Simulation summary

We ran rev-vdW-DF2 on BaAu$_5$ (space group P6/mmm) (remark: doubtful: it includes the strain energy of another functional's geometry) and found that its enthalpy of formation is -0.32 eV/atom.
We ran DFT (PBEsol) on Ca$_5$PdAg$_4$ (space group P4/mmm) and found that its enthalpy of formation is -0.36 eV/atom.
When CuMnBiSe$_3$ (space group P2$_1$/m) is calculated with MACE-MPA-0 (machine-learned potential) (remark: not the ground state), the enthalpy of formation is -0.29 eV/atom.
We ran HSE06+D3(BJ) on Ti$_2$PS$_2$ (space group R$\bar{3}$m) (remark: doubtful: it includes the strain energy of another functional's geometry) and found that its enthalpy of formation is -1.44 eV/atom.
When Co2In3 (space group P-3m1) is calculated with PET-OMat-S (machine-learned potential), the enthalpy of formation is 0.06 eV/atom.
When Cd2Si2P3As (space group C2) is calculated with OFR2 (remark: doubtful: it includes the strain energy of another functional's geometry), the enthalpy of formation is -0.21 eV/atom.
When Ti$_5$Se$_4$ (space group I4/m) is calculated with PET-OMat-S (machine-learned potential), the enthalpy of formation is -1.06 eV/atom.
When Hf6PtSe2 (space group P-62m) is calculated with DFT (r2SCAN), the enthalpy of formation is -0.75 eV/atom.
We ran hybrid DFT (HSE06) on CaAu$_3$Zn$_3$ (space group P6$_3$/m) (remark: doubtful: it includes the strain energy of another functional's geometry) and found that its enthalpy of formation is -0.36 eV/atom.
When Al$_2$SbBi (space group I$\bar{4}$2d) is calculated with r2SCAN+rVV10, the enthalpy of formation is -0.10 eV/atom.
We ran MACE-MPA-0 (machine-learned potential) on Zr$_4$Fe$_2$Pt$_2$Sb$_3$As (space group C2) and found that its enthalpy of formation is -0.75 eV/atom.
When a sheet of V2CrS6 (space group C2/m) (1 layer) is calculated with HSE06+D3(BJ) (remark: doubtful: it includes the strain energy of another functional's geometry), the enthalpy of formation is -0.87 eV/atom.
When CaNbO$_3$ (space group R3c) is calculated with DFT (PBEsol), the enthalpy of formation is -2.88 eV/atom.
When Bi$_8$S$_9$O$_3$ (space group P1) is calculated with MACE-MPA-0 (machine-learned potential), the enthalpy of formation is -0.54 eV/atom.
When SrSc2S4 (space group Cmcm) is calculated with DFT (r2SCAN), the enthalpy of formation is -2.30 eV/atom.
When SrPdO$_3$ (space group Cmcm) is calculated with DFT (PBEsol), the enthalpy of formation is -1.51 eV/atom.